Computed values

YRhAu2 (No. 123), B_i (q = 0), supercell of 32 atoms; HISS (remark: doubtful); average DOS within approximately ±0.4 eV of the Fermi level: 0.248 states/eV per atom
Fe2CoPd3Ni2 (No. 160), Li_Ni (next to 3 Fe, 6 Ni and 3 Pd), 12.5% Li substitution; r²SCAN; average DOS within approximately ±0.4 eV of the Fermi level: 0.865 states/eV per atom; spin polarization near the Fermi level: -61.85 %; net μ_spin per cell: 39.57 Bohr magnetons; maximum site-projected spin moment: 3.050 Bohr magnetons